DFT results

formula & case & functional & remark & result \\
\hline
EtSH adsorbed on Pt(111), with a quarter layer of O in fcc hollows (2×2) & molecularly adsorbed at 0.94 per nm² & r2SCAN+rVV10 & not checked against measurements & E_slab+ads − E_slab − E_ads,free -1.63 eV \\
GaMe3 adsorbed on bare Si(111), with adatoms and rest atoms (2×2) & coverage 0.65 per nm², intact & rev-vdW-DF2//r2SCAN+rVV10 & the same calculation in r2SCAN+rVV10 missed its lab check; at best metastable, as a reacted form is lower in r2SCAN+rVV10 & E_slab+ads − E_slab − E_ads,free -0.93 eV \\
CH3C(CH2)NH2 adsorbed on Ni/Si-terminated NiSi(010) (axes b < a < c) & - & r2SCAN+rVV10//rev-vdW-DF2 & the same calculation in rev-vdW-DF2 missed its lab check & chemisorption or physisorption energy (negative if bound) -2.82 eV; formation energy w.r.t. CH4(g) + NH3(g) + H2(g) 0.82 eV \\
AlH3(N(CH3)3) adsorbed on Ru(0001) precovered with 2.5 acac per nm² & 1.59 nm² cell, acac: acetylacetonate & rev-vdW-DF2 & this method missed its lab check on clean surfaces & chemisorption or physisorption energy (negative if bound) -3.25 eV \\
In(acac)3 adsorbed on hydroxylated bixbyite In2O3(111), with 3.4 bridging OH per nm² & molecularly adsorbed at 0.56 per nm² & ωB97M-V//r2SCAN+rVV10 & not checked against measurements; partly dissociated, with a bond stretched by over 18%; a bond of the surface opens & E_slab+ads − E_slab − E_ads,free -2.71 eV \\
Si2H6 adsorbate on the Si-terminated (111) surface of CoSi2 precovered with 3.4 C₂H₅C₅H₄ per nm² & supercell area of 1.49 nm² & rev-vdW-DF2 & this method missed its lab check on clean surfaces; the layer has a lower arrangement that the search missed & chemisorption or physisorption energy (negative if bound) -0.37 eV \\
MoOBr adsorbed on the Si-terminated Mo5Si3(110) surface & - & r2SCAN+rVV10//rev-vdW-DF2 & the same calculation in rev-vdW-DF2 missed its lab check & chemisorption or physisorption energy (negative if bound) -5.06 eV; formation energy relative to Mo(s), HBr(g), H2O(g) and H2(g) -1.87 eV \\
NH2 precursor or reactant on an unpassivated β-Si3N4(10-10) surface & molecularly adsorbed at 0.76 per nm² & ωB97M-V//r2SCAN+rVV10 & not checked against measurements; a bond of the surface opens & E_slab+ads − E_slab − E_ads,free -4.28 eV \\
(CH3)3CNH2 adsorbed on Ir(111) precovered with 3.1 acac per nm² & 1.61 nm² cell, acac: acetylacetonate & r2SCAN+rVV10//rev-vdW-DF2 & the same calculation in rev-vdW-DF2 missed its lab check on clean surfaces; the layer rearranges into a higher form than its reference, and a lower one may exist; the layer has a lower arrangement that the search missed; the search may have missed a lower arrangement of the layer & chemisorption or physisorption energy (negative if bound) -0.71 eV \\
atomic Cl adsorbed on Al-terminated Al3Ta(110) precovered with 17.2 Al per nm² & 1.4 nm² cell & optB88-vdW//rev-vdW-DF2 & the same calculation in rev-vdW-DF2 missed its lab check on clean surfaces & chemisorption or physisorption energy (negative if bound) -3.73 eV; ΔE_ads relative to the clean surface (positive = weaker adsorption) 0.17 eV \\
SiMe4 adsorbed on amorphous HfO2 with 6.7 F per nm² & molecularly adsorbed at 0.84 per nm² & rev-vdW-DF2//r2SCAN+rVV10 & not checked against measurements; one small patch, and a learned potential made the glass; the surface is metastable, as it has a lower form & E_slab+ads − E_slab − E_ads,free -0.53 eV \\
EtOH adsorbed on Ge(100)-(2×1), with one SH and one H on each dimer, and every SH on the same side of the row & molecularly adsorbed at 0.78 per nm² & HSE06-D3//r2SCAN+rVV10 & not checked against measurements & E_slab+ads − E_slab − E_ads,free -0.55 eV \\